Computed values

With optB86b-vdW, we obtain for 2H-TaS2 (P63/mmc) a density ρ of 6.94 g/cm3, an energy above the convex hull of competing phases of 5 meV per atom and a DOS at the Fermi level of 0.83 per eV per atom. As measured, it has a density of 6.86 g/cm³ (hexagonal).